Calculated properties

| formula | system | method | remark | Zr 5s weight in the hole orbital created by vertical ionization [%] | Zr 4d weight in the hole orbital created by vertical ionization [%] | hole-orbital weight outside the occupied free-atom shells (vertical ionization) [%] | root-mean-square orbital radius r_rms of the electron removed by vertical ionization [angstrom] |
|---|---|---|---|---|---|---|---|
| gaseous Zr(OEt) | name: ethoxozirconium | ωB97M-V//ωB97X-D3(BJ) | - | 87 | 9 | 4 | 2.1 |
| gaseous ZrF(NH2) | name: amidofluorozirconium | ωB97M-V//ωB97X-D3(BJ) | a ground state's spin is unsure | 63 | 28 | 8 | 1.9 |
| gaseous Zr(OiPr)2 | name: diisopropoxozirconium | ωB97M-V//ωB97X-D3(BJ) | a ground state's spin is unsure; spin-contaminated | 56 | 38 | 5 | 1.8 |